Compound & Space group & Case & Theory & Remark & Result \\
\hline
CuAl2 (copper dialuminide) & No. 140 & boron interstitial defect, B at the most stable site, with 5 Al and 2 Cu neighbors, relative to α-rhombohedral boron & RPBE on rescaled r²SCAN geometries & not checked against measurements & solution energy E_sol excluding zero-point energy 0.99 eV \\
amorphous In-Zn oxide (In:Zn = 1:1) & - & Zn atom (bonded to 4 O; 3.55 Å from the defect) at interstitial H (charge -1; as H on metal; nearest metals Zn at 1.7 Å, Zn at 1.8 Å, In at 2.8 Å, Zn at 2.9 Å and Zn at 3.1 Å) & HSE06 on r²SCAN geometries & such values missed their lab check; a learned potential made the glass; usually not the lowest form at this charge & ⁶⁷Zn quadrupole coupling C_Q (eQV_zz/h) 43.3 MHz \\
InGaZnO4 (IGZO) & No. 10 & vacancy-vacancy pair (V_O–V_O), ordered cations, at the O sites with nearest neighbours 1 Ga + 3 In (d_avg = 2.15 Å) and 1 Ga + 3 In (d_avg = 2.15 Å), spin moment 1 μB in the +3 charge state and 0 μB in the +2 charge state & HSE & one charge is never the lowest (negative U) & (3+/2+) thermodynamic transition level above the valence band edge 1.49 eV; (3+/2+) thermodynamic transition level below the conduction band edge 1.53 eV \\
Σ27 (552)[1-10] symmetric tilt grain boundary in CsCl-type RuAl & - & - & RPBE & not checked against measurements & W_sep 3.12 J/m2 \\
amorphous SiO2 surface with an OH density of 4.1 nm⁻² & - & reaction Ru(tmm)(CO)3 → Ru(tmm)(CO)2* + CO (Ru(tmm)(CO)3 = tricarbonyl(trimethylenemethane)ruthenium) at a full inhibitor layer of trimethoxy(propyl)silane (bound by Si(nPr)(OMe)3 + H* → SiC5H13O2* + CH4O; 2.8 per nm²), less one molecule per cell,, surface cell area 1.45 nm², p = 10 Pa & transition-state theory on HSE06-D3(BJ)//r²SCAN+rVV10 & not checked against measurements; an unconfirmed saddle; one patch of a glass that a learned potential made; the slab has a lower form; with estimated vibrations & Arrhenius activation energy at 250 °C, relative to the adsorbed state 1.93 eV; lg(k/s⁻¹) for the reaction starting from the adsorbed state, 250 °C -6.6; log10 of the reverse rate constant in s⁻¹ at 250 °C 8.5; decadic logarithm of the reaction probability per incident molecule at 250 °C -17.2 \\
model native oxide of W: a-WO3, 4.1 OH nm⁻² & - & reaction O-H* + MoO2Cl2 → O-MoO2Cl* + HCl, 1.46 nm² supercell & rev-vdW-DF2//r²SCAN+rVV10 & r2SCAN+rVV10 missed its lab check on barriers; a lower path may exist; one patch of a glass that a learned potential made; other bonds change too & surface reaction barrier starting from the adsorbed state 0.43 eV; saddle-point energy relative to the isolated reactants -0.11 eV \\
2-atom tantalum nucleus on the surface of monolayer WS2 & - & unreacted with the surface & rev-vdW-DF2 & the same calculation in r2SCAN+rVV10 missed its lab check; a much lower form may have been missed; rests on an intact structure that is metastable against reacting with the surface; the heaped form may be barely stable, or a saddle & energy of the heaped or upright form less the flat-lying form 1.15 eV \\
clean Cu(111) surface & - & reaction Hf(NMe2)4 → Hf(NMe2)3* + NMe2* (Hf(NMe2)4 = tetrakis(dimethylamido)hafnium) at a full inhibitor layer of methanesulfonic acid (bound by MeSO3H → CH3SO3* + ½ H2; 5.4 per nm²), 1.48 nm² supercell & r²SCAN+rVV10 & not checked against measurements; other bonds change too; the inhibitors move aside, over an unknown barrier; the reference layer relaxed to a lower form & ΔE, separated reactants → adsorbed products -0.04 eV \\
Mn at the coincidence interface of Rh(111) with Si-terminated 3C-SiC(111) & - & one solute atom per 0.75 nm², matched at 4:3 surface cells, rotated by 30°, SiC strained by 0.7% and 0.7% & r²SCAN & this method missed its lab check; an idealized interface, with no sites tried inside the SiC; the conductor would break within itself first & solute-induced change in the work of separation per solute atom in the Rice-Wang model, solute on the Rh side after fracture (negative = embrittling) -0.13 eV; Δ(2γ_int), solute on the Rh fracture surface -0.03 J/m2 \\
bare Ru(0001) versus methylated amorphous SiO2 (a model of SiOCH), with 2.8 Si-CH3 and 1.4 OH per nm² & - & initial uptake of tricarbonyl(2,3-dimethylbutadiene)ruthenium after the inhibitor trimethoxy(propyl)silane (100 Pa; a layer with a one-molecule gap in each cell wherever it stays), precursor at 10 Pa & transition-state theory on r²SCAN+rVV10 (no better than guessing on published processes) & this method missed its lab check on sticking probabilities; first steps on ideal surfaces, not a film's selectivity; one patch of a glass that a learned potential made; the slab may have a lower form; this approach missed its lab check on selectivity; uptake on Ru(0001) is rough; uptake on SiOCH may be too low & log10 of the ratio of the uptake rate on Ru(0001) to that on SiOCH at 150 °C 13.3 \\
reaction H2O* + F* → HF* + OH* on the Co(0001) surface & - & - & rev-vdW-DF2 & - & oxygen-hydrogen distance in the activated complex (bond being broken) 1.31 Å; hydrogen-fluorine distance in the activated complex (bond being formed) 1.08 Å; abs(ν_imag) at the TS, rigid slab 119 cm-1; net atomic Bader charges summed over the adsorbate in the transition state -0.66 e; zero-point energy correction to the forward activation energy -0.07 eV \\
BHF2(ads) → BHF(ads) + F(ads) on the Ir(211) surface & - & - & harmonic transition-state theory on RPBE//rev-vdW-DF2 & only an estimate, as no saddle converged & log10 of the reverse rate constant in s⁻¹ at 300 °C, per site at unit coverages 10.3; base-10 logarithm of the reactive sticking coefficient at 300 °C -8.5 \\
Ca adatom on free-standing graphene with a tetravacancy (one C and its three nearest neighbours removed) & - & - & RPBE on r²SCAN+rVV10 geometries & the same calculation in r2SCAN+rVV10 missed its lab check & E_sheet + E_free atom − E_sheet+atom at the most stable site 3.09 eV; energy at the top of the pass-through barrier, relative to the atom far from the sheet -2.03 eV; energy change from an adatom on the pristine sheet to the most stable site -2.73 eV; relative energy of the pass-through transition state (zero: adatom on pristine sheet) -1.67 eV \\
amorphous InGaZnO_x (In/Ga/Zn molar ratio 4/1/1) & - & In atom (neighbours O at 2.13, 2.17, 2.18, 2.23, 2.24 and 2.30 Å; nearest metal In at 3.17 Å), quenched sample no. 2, free of defects & r²SCAN ΔSCF & not checked against measurements; a learned potential made the glass & In 3d XPS binding energy shift vs. the mean over In atoms in the defect-free film 0.03 eV \\
Li3Pd & No. 225 & DFT-r2SCAN optimised crystal structure & HSE & - & average carrier speed at the Fermi level 10.2 ×10⁵ m/s \\
reaction 3 MoO2I2(g) + 4 CO(g) → Mo(s) + 2 MoOI3(g) + 4 CO2(g) & - & - & RPBE//rev-vdW-DF2 & this method missed its lab check, putting depositions too far uphill & reaction energy from total electronic energies -2.25 eV; ΔrG at 200 °C, pi = 1 bar for every gas -1.05 eV; ΔrG at 300 °C, pi = 1 bar for every gas -0.86 eV; ΔrG at 400 °C, pi = 1 bar for every gas -0.68 eV \\
In–O bond-breaking reaction of In(OH)2(H2O)-OIn(OH)2(H2O) (In2O3 cluster model) in water with NH2OH as the O-nucleophile & - & explicit solvation by 3 extra H2O, etchant conc. 1 M, alternate mechanism to the lowest found, via initial addition of the new ligand to the metal & LC-ωPBE-D3(BJ)/SMD//B3LYP-D4 & this method missed its lab check; the metal has fewer neighbors than in many solids, so may react far more easily than its film; the metal may hold too few waters; ωB97M-V's barriers on metals are below measured ones; forms with a further bridge, which can be much lower, were left out & activation free energy at 25 °C (largest rise from the reactants or any earlier minimum) 51.8 kJ mol⁻¹ \\
beta-Si3N4 & P63/m & Ge on N's site, charge -2, spin 1/2, on the N site with 3 Si at a mean 1.74 Å, about Cs symmetry, nucleus: N with 3 Si at 1.71 to 1.74 Å, 4.5 Å from the atom with the most spin, mean of 2 alike & r²SCAN on HSE06 geometries & this charge is never the stable one & ¹⁴N nuclear quadrupole coupling constant -2.02 MHz; ∫(ρ↑ − ρ↓) dV over the atom's Voronoi cell 0.008 electrons \\
SiH2 adsorbed on bare Ru(0001) & - & coverage 0.99 per nm², intact & RPBE & partly dissociated, with a bond stretched by over 18%; at best metastable, as a reacted form is lower in r2SCAN+rVV10 & shortest Si(adsorbate)-Ru(surface) bond length 2.39 Å \\
gas-phase dissociation AlMe3(CO) → AlMe3 + CO & - & - & CCSD(T)//ωB97X-D3(BJ) & not checked against measurements & bond dissociation energy (BDE) at 0 K 0.28 eV \\
one Nb atom on free-standing monolayer 1H-MoS2 with a vacancy of one Mo and three of its S neighbours (cut from the upper face) & - & - & r²SCAN+rVV10 & this method missed its lab check & E_sheet + E_free atom − E_sheet+atom at the most stable site 8.58 eV; energy at the top of the pass-through barrier, relative to the atom far from the sheet -6.81 eV; most favourable site energy per Nb atom relative to bulk Nb -1.81 eV; E_f of the penetration transition state (μ_Nb = bulk Nb) -0.05 eV; energy change from an adatom on the pristine sheet to the most stable site -5.92 eV; relative energy of the pass-through transition state (zero: adatom on pristine sheet) -4.16 eV \\
bare Au(111) & - & ordered monolayer of the carboxylic acid C9H18O2 (R-COOH → RCOO* + ½ H2, R = octyl), 3.92 molecules per nm², 2 per cell & rev-vdW-DF2 & this kind of calculation missed its lab check; such changes were mostly too negative; without the herringbone reconstruction & Φ_coated − Φ_uncoated -0.87 eV \\
4H-SiC & P63mc & B on Si's site next to F on C's site, 4H polytype, charge +2, Cs symmetry, local vibrational mode: the highest of 2, mostly of atoms other than the defect's B and F, in a phonon gap & RPBE at r²SCAN's lattice & its lab check passed, but had no case like this & harmonic frequency ω 699 cm-1 \\
ZnO (zinc oxide) & No. 186 & γ-line for a rigid shift of 1/3[-12-10] on the (10-10) plane, p-type with p = 10×10²⁰ /cm³, glide between planes spaced 1.87 Å & LDA on r²SCAN geometries & not checked against measurements & γ_usf with in-plane atomic positions held fixed and relaxation along the plane normal 1168 mJ/m² \\
indium gallium oxide (amorphous, 1 In per 5 Ga) & - & Ga atom (neighbours O at 1.80, 1.84 and 1.91 Å; nearest metal Ga at 2.77 Å; 1.78 Å from the defect) with the most spin in its sphere at an O vacancy (charge +1; the missing O was bonded to 3 Ga; nearest metals Ga at 1.7 Å, Ga at 1.8 Å, Ga at 2.3 Å, Ga at 2.7 Å and Ga at 3.4 Å) & LAK on r²SCAN geometries & not checked against measurements; a learned potential made the glass; the structure isn't a minimum in HSE06; the isotropic part lacks core polarization; this form is never the stable one in HSE06 & A_iso(⁶⁹Ga) 1408 MHz; smallest-magnitude principal value of the ⁶⁹Ga hyperfine tensor 1348 MHz; intermediate-magnitude ⁶⁹Ga A-tensor principal component 1351 MHz; ⁶⁹Ga HFC tensor principal value of greatest magnitude 1524 MHz \\
tetragonal (P42/nmc) HfO2 with Sm on 12.5% of the cation sites and compensating vacancies on 3.12% of the O sites & - & stress-free, one quasi-random Hf28Sm4O62 cell & r²SCAN+rVV10 & not checked against measurements; the tetragonal cell is distorted, and is tetragonal only on average; nearer to cubic than to tetragonal & mean optical dielectric constant 4.68 \\
clean NiAl(110) slab & - & W atom (bonded to 6 F, and to Ni of the surface) of intact adsorbed WF6, surface coverage 1.08 nm⁻² & r²SCAN on r²SCAN+rVV10 geometries & partly dissociated, with a bond stretched by over 18%; may be in another magnetic state; at best metastable, as a reacted form is lower & W Bader charge (ground state) 2.46 e; Bader charge of W with the core hole (hole charge included) 2.08 e; increase in the adsorbate's Bader electron population with the core hole (an overestimate of the charge transfer) 1.21 \\
CH(a) → C(a) + H(a) over the Co/Si-terminated CoSi2(110) facet & - & - & harmonic transition-state theory on r²SCAN+rVV10//rev-vdW-DF2 & the same calculation in rev-vdW-DF2 missed its lab check on barriers & log10 of the rate constant of the forward reaction in s⁻¹ at 200 °C -5.4; log10 of the rate constant of the forward reaction in s⁻¹ at 300 °C -2.1; log10 of the rate constant of the forward reaction in s⁻¹ at 400 °C 0.2; log10 of the reverse rate constant in s⁻¹ at 300 °C, per site at unit coverages 4.6 \\
holes self-trapped as a peroxide in the +2 charge state in amorphous gallium zinc oxide (Ga:Zn atomic ratio 2:1) & - & in a few-Å radius around a VBM O site, initial first shell: 3 Zn at 1.81, 1.84, 1.91 Å, εF at the CBM, w.r.t. the pristine host film & HISS & a learned potential made the glass; not checked against measurements, and a related check on crystals missed; one site in one model & E^f (q = +2) 5.33 eV \\
monoclinic HfO2, space group P21/c, doped with zinc (9.38% of cation sites) and containing 4.69% compensating oxygen vacancies & - & cell and ions relaxed to zero stress, single Hf29Zn3O61 SQS cell & r²SCAN+rVV10 & - & average AIM (Bader) charge of Zn 1.38 e; average AIM (Bader) charge of Hf 2.71 e; average AIM (Bader) charge of O -1.36 e \\
Al0.67Sc0.33N:P (wurtzite, 4.17% of anion sites substituted) & - & cell and ions relaxed to zero stress, single Al32Sc16P2N46 SQS cell & LDA & the same calculation in r2SCAN+rVV10 missed its lab check & k_t² 17.4 % \\
amorphous Al2O3 surface with an OH density of 7.2 nm⁻² & - & bis(cyclopentadienyl)dihydridomolybdenum adsorbed on a full inhibitor layer of (dimethylamino)trimethylsilane (bound by SiMe3(NMe2) + H* → SiC3H9* + C2H7N; 2.7 per nm²), 1.11 nm² supercell & HSE06-D3(BJ)//r²SCAN+rVV10 & not checked against measurements; one patch of a glass that a learned potential made; the slab has a lower form & molecular adsorption energy (negative if bound) -0.74 eV \\